Simulation summary

crystal & system & method & remark & result \\
\hline
amorphous InGaZnO4 generated with a cooling rate of 270 K/ps & H atom (neighbours Ga at 1.74 Å (which has 4 O), In at 1.97 Å (4 O); nearest O at 2.45 and 2.50 Å) at an O vacancy holding two H (charge 0; as two H on metals; the missing O was bonded to 2 In and 2 Ga; nearest metals Ga at 1.8 Å, In at 2.1 Å, Ga at 2.4 Å, In at 2.5 Å and In at 3.6 Å) & HSE06 on r2SCAN geometries & such values missed their lab check, which had only other elements; a learned potential made the glass & nuclear quadrupole coupling constant C_Q of ²H 0.072 MHz; asymmetry ηQ of the quadrupole coupling tensor 0.05 \\
loss of one H atom from adsorbed NH2 to the surface, forming NH* and H*, on Si-terminated TaSi2(10-12) & - & r2SCAN+rVV10//rev-vdW-DF2 & the same calculation in rev-vdW-DF2 missed its lab check; the surface itself rearranges & Ea from the adsorbed reactant 1.46 eV \\
a-SiO2 slab with 4.1 surface OH per nm² & reaction O-H* + HfCp(NMe2)3 → O-Hf(C5H5)(NMe2)2* + HNMe2 (HfCp(NMe2)3 = (cyclopentadienyl)tris(dimethylamido)hafnium) at a full inhibitor layer of trimethoxy(phenyl)silane (bound by SiPh(OMe)3 + H* → SiC8H11O2* + CH4O; 2.1 per nm²), 1.45 nm² supercell, gas pressure 10 Pa & transition-state theory on optB88-vdW//r2SCAN+rVV10 & not checked against measurements; an unconfirmed saddle; one patch of a glass that a learned potential made; the slab has a lower form; with estimated vibrations & activation energy of the reaction from the adsorbed state, from the local Arrhenius slope at 250 °C 1.07 eV; log10 of the first-order rate constant for reaction of the adsorbed species, in s⁻¹, at 250 °C -1.7; log10(k_rev/s⁻¹) at 250 °C 10.6; base-10 logarithm of the reactive sticking coefficient, 250 °C -12.2 \\
a free-standing (10-10) film of 12 cation layers cut from α (corundum, R-3c) Al2O3 & indexed on a 4.8 × 4.8 × 13.0 Å cell, with 2 H2O taken up on each face per 62 Å² cell & PBEsol on r2SCAN+rVV10 geometries & not checked against measurements & E − E(bulk R-3c corundum + free H2O) at 0 K 194.5 meV per cation \\
Li + Ir system (two neutral atoms in free space) & zero of energy at infinitely separated atoms, lowest electronic state obtained & scalar-relativistic Hartree-Fock & not checked against measurements; lacks spin-orbit coupling, which matters here & interatomic potential at 1.3 Å 8.280 eV; interatomic potential at 1.4 Å 5.629 eV; interatomic potential at 1.5 Å 3.847 eV; interatomic potential at 1.6 Å 2.574 eV; interatomic potential at 1.8 Å 0.908 eV; interatomic potential at 2 Å -0.011 eV \\
[Bi(C3H4N2)(H2O)7]³⁺ in aqueous solution & dodecahedral, singlet, ligand bound by 1 ring N, protonated at ring N; ligand, in any protonation state: imidazole & B3LYP-D4/C-PCM with 12 explicit outer waters & - & dav(Bi–N_ring) 2.409 Å; mean Bi–O(water) bond distance 2.581 Å; no. of H-bonds donated to outer H₂O 14; nHB accepted from outer-shell waters 4 \\
rutile TiO2 with 2 Y for Ti and 1 O vacancy in 16 formula units & lowest arrangement found, stress-free, space group P1, the ideal rutile cell's axes a ≤ b & LDA & the same calculation in PBEsol on the r2SCAN+rVV10 structure missed its lab check; the rutile cell is partly reconstructed; the rutile cell can't hold a distortion that may lower it & a-axis high-frequency permittivity ε∞ 6.37; high-frequency dielectric constant along b 6.29; high-frequency dielectric constant along c 7.24 \\
wurtzite-structure Al0.67Sc0.33N containing 8.33 at.% magnesium and 8.33 at.% titanium relative to total cations & zero stress, single Al24Sc16Ti4Mg4N48 SQS, homogeneous polarization switching via the nonpolar h-BN-like phase & r²SCAN & not checked against measurements & ferroelectric switching barrier 37.6 meV per formula unit; energy of the switched state referenced to the as-built state, dopants staying on the same sites 11.3 meV per formula unit; half of the polarisation reversal 2P_s along the c-axis 99.9 μC/cm² \\
zinc blende SiGe & Ni_Si, ordered-alloy cell, N↑ − N↓ equivalent to 1 μB with defect charge +1 and 2 μB with defect charge 0 & HISS & the same atoms are lower as another defect; the spin is unsure; a real capture probably passes through an excited state; such barriers missed their lab check, and real ones can be far lower & hole capture barrier Eb (classical, CCD, initial charge state q = 0) 0.00 eV; Marcus-theory energy barrier to hole capture, initial charge 0 0.00 eV \\
a free-standing (-111) film of 5 cation layers cut from monoclinic (P21/c) HfO2 & with 4 × (O added as a peroxide) on each face per 44 Å² cell & r2SCAN+rVV10 & not checked against measurements; rough & singlet-to-triplet excitation energy 3.3 eV \\
In-Ga-Zn oxide (amorphous, 1:1:4 metal atomic ratio) & Ga atom (bonded to 4 O; to 5 O without the defect; 2.01 Å from the defect) at an O vacancy (charge 0; the missing O was bonded to 1 In, 1 Ga and 1 Zn; nearest metals In at 1.9 Å, Zn at 2.0 Å, Ga at 2.0 Å, Zn at 3.2 Å and Zn at 3.3 Å) & LAK on r2SCAN geometries & such values missed their lab check; a learned potential made the glass; it may ionize in a larger cell & NQCC C_Q for Ga-71 -12.1 MHz \\
amorphous InZnO_x (In/Zn = 1/1) & O atom (bonded to 2 In and 2 Zn; 2.63 Å from the defect) at an O vacancy (charge 0; the missing O was bonded to 4 In; nearest metals In at 1.9 Å, In at 2.1 Å, In at 2.2 Å, In at 2.4 Å and Zn at 3.5 Å) & r²SCAN & not checked against measurements; a learned potential made the glass; it may ionize in a larger cell; with the core hole its sign may differ & O 1s BE shift (initial state only) vs. mean O BE of the defect-free film 0.36 eV; change in the atom's initial-state O 1s binding energy on introducing the defect 0.24 eV \\
bare Ru(0001) & MoO2Cl2 adsorbed on a full inhibitor layer of ethanol (bound by EtOH → C2H5O* + ½ H2; 5.7 per nm²), 1.57 nm² cell & r2SCAN+rVV10 & not checked against measurements; the adsorbed precursor is ionized, so this holds only at about one per cell & non-dissociative adsorption energy (negative if bound) -0.72 eV \\
amorphous GaZnO_x (Ga/Zn = 5/1) & Ga atom (neighbours O at 1.89, 1.90, 1.92, 2.04 and 2.07 Å; nearest metal Ga at 2.93 Å; 4.33 Å from the defect) at an O vacancy (charge +1; the missing O was bonded to 3 Ga; nearest metals Ga at 1.8 Å, Ga at 2.0 Å, Ga at 2.3 Å, Ga at 3.2 Å and Ga at 3.7 Å) & HSE06 on r2SCAN geometries & not checked against measurements; a learned potential made the glass; this method's Ga and In couplings were 30 to 70% too small in two measured radicals; the isotropic part lacks core polarization; this form is never the stable one in HSE06 & ⁶⁹Ga isotropic hyperfine coupling constant 59.1 MHz; principal value of A(⁶⁹Ga) with the smallest magnitude 56.9 MHz; principal ⁶⁹Ga HFCC (middle in magnitude) 57.1 MHz; gallium-69 principal hyperfine parameter A of largest magnitude 63.3 MHz \\
the aqueous cleavage of the Si-O bond of Si(OSiH3)2(CH3)-OSiH3 (a cluster model of a low-k organosilicate) by F⁻ with NH4⁺ & 3 further explicit waters, etchant at 1 mol/L, its parts already together, associative path & PBE0-D3(BJ)/SMD//B3LYP-D4 & this method missed its lab check; the change with temperature is unreliable & log10 k (Eyring, per bond, k in s⁻¹, 80 °C, 1 M preassociated etchant) -0.6 \\
Ir(111), with a quarter layer of O in fcc hollows (2×2) & S atom (bonded to 2 O, and to O of the surface) of intact adsorbed SO2, coverage 0.98 per nm² & r2SCAN ΔSCF on r2SCAN+rVV10 geometries & not checked against measurements; a bond of the surface opens & S 2p3/2 BE shift from S with 2 bonded O neighbors in SO2 vapor (WF of the adsorbate-free surface added) -3.42 eV; initial-state (IS) shift of the S 2p3/2 core-electron binding energy from that of S attached to 2 O in gaseous SO2, corrected by adding the adsorbate-free surface's work function 0.18 eV; final-state (FS) term of the S 2p3/2 CLS (ref. S bound to 2 O in SO2 gas, adsorbate-free surface WF added) -3.60 eV \\
amorphous In-Ga-Zn oxide (In:Ga:Zn = 1:2:1) & O atom (bonded to 1 Ga and 3 Zn; 3.53 Å from the defect) at an O vacancy (charge +2; the missing O was bonded to 1 In, 2 Ga and 1 Zn; nearest metals Ga at 2.4 Å, Zn at 2.5 Å, In at 2.5 Å, Ga at 2.8 Å and Ga at 3.6 Å) & HSE06 on r2SCAN geometries & such values missed their lab check; a learned potential made the glass & C_Q (e²qQ/h) of ¹⁷O -3.10 MHz \\
4H-SiC & H_i-O_i associate, 4H structure, net charge -1, Cs-symmetric geometry & r²SCAN & the structure may be metastable in r2SCAN & shortest H–Si bond length at the defect 1.509 Å; O-C bond distance at the defect site 1.407 Å; net μ_spin 0 μ_B \\
short-circuited RuAl(110)/Hf0.5Zr0.5O2(001)/RuAl(110) capacitor with a ferroelectric Pca2_1 film & 8 cation planes thick, ordered alloy, CsCl-type RuAl strained to fit the film, abrupt single-domain model, polarization counted from cubic fluorite, polarized from bottom to top, with one O moved from the film's outermost layer into the electrode at the top interface, one per 79 Å², neutral cell, planes counted from the interface that the polarization points away from & r2SCAN+rVV10 & not checked against measurements & out-of-plane polar cation–anion displacement δz in cation plane 2 0.28 Å; out-of-plane polar cation–anion displacement δz in cation plane 3 0.29 Å; out-of-plane polar cation–anion displacement δz in cation plane 4 0.29 Å; out-of-plane polar cation–anion displacement δz in cation plane 5 0.29 Å; out-of-plane polar cation–anion displacement δz in cation plane 6 0.30 Å; out-of-plane polar cation–anion displacement δz in cation plane 7 0.30 Å \\
In-Ga-Zn oxide (amorphous, 2:1:1 metal atomic ratio) & 36 In atoms, no defects, quench #1 & HSE06 on r2SCAN geometries & such values missed their lab check, which had only other elements; a learned potential made the glass & avg. ¹¹⁵In QCC magnitude (C_Q, all sites) 212 MHz; mean abs(C_Q) of ¹¹⁵In (24 sites, In–O CN = 5) 217 MHz; mean abs(C_Q) of ¹¹⁵In (11 sites, In–O CN = 6) 199 MHz \\
the reaction O2* → 2 O* on Rh(111) precovered with 6.0 Cl per nm² & 1.01 nm² cell & harmonic transition-state theory on r2SCAN+rVV10//rev-vdW-DF2 & the same calculation in rev-vdW-DF2 missed its lab check on clean surfaces' barriers; the slab's lower magnetic state isn't used & log10 of the forward rate constant in s⁻¹ at 200 °C 9.4; log10 of the forward rate constant in s⁻¹ at 300 °C 10.1; log10 of the forward rate constant in s⁻¹ at 400 °C 10.5; log10 kb (s⁻¹ per site, unit coverages) at 300 °C -8.9 \\
wurtzite GaN with B on 16.7% of the cation sites & (0001) film at -2% biaxial strain, one quasi-random Ga40B8N48 cell, lowest unconstrained path found for polarization reversal in 48 formula units & r2SCAN+rVV10 & - & volume per cation site at the transition state 20.57 Å³; c/a ratio at the saddle point 1.744; theoretical band gap Eg (at the transition state) 2.83 eV \\
aqueous-phase reaction SiH3-SiH3 + H2F3⁻ (Si–Si cleavage, Si cluster model) & plus 3 explicit H2O, etchant conc. 1 M, proceeding associatively & ωB97M-V/C-PCM//B3LYP-D4 & this method missed its lab check; the change with temperature is unreliable & common logarithm of the transition-state theory (TST) rate per bond per second in 1 molar etchant at 80 °C -3.0 \\
NH2/H-terminated Si(100)-(2×1) (one of each per dimer, all NH2 on one side of the row) & etch step (*Si)2(*SiH)Si(NH2) + HF(g) + H2O(g) → (*Si)2(*SiH)SiF + H2O(g) + NH3(g) (HF replacing NH2, with H2O as the proton's relay), 1.18 nm² surface cell & transition-state theory on HSE06-D3(BJ)//r2SCAN+rVV10 with a CCSD(T) cluster correction & r2SCAN+rVV10 missed its lab check on barriers & log₁₀ of the surface reaction rate constant k (s⁻¹) from the adsorbed state at 25 °C 1.6; log₁₀ of the surface reaction rate constant k (s⁻¹) from the adsorbed state at 250 °C 6.3; log₁₀ of the surface reaction rate constant k (s⁻¹) from the adsorbed state at 600 °C 8.8 \\